Computed values

We ran SCAN+rVV10 on Mo3CrN4 [R-3m, no. 166] (remark: doubtful: it includes the strain energy of another functional's geometry) and found that its ΔE_f is -0.40 eV per atom.
When V3Nb2Al [P4/mmm, no. 123] is calculated with TM, the DOS within ~0.2 eV of E_F is 0.976 states/eV per atom.
We ran HSE06 on SrAuZnAs2 [I-4m2, no. 119] and found that its DOS within ~0.2 eV of E_F is 0.277 states/eV per atom.
When D019 Ti3Sn (+1.5% [0001] uniaxial strain, lateral dimensions fixed) is calculated with r2SCAN, the mean nearest-neighbour (NN) spacing is 2.923 Å, the distance from titanium to the closest atom in its first coordination shell is 2.915 Å and the d_max from Ti to its first coordination shell is 2.976 Å.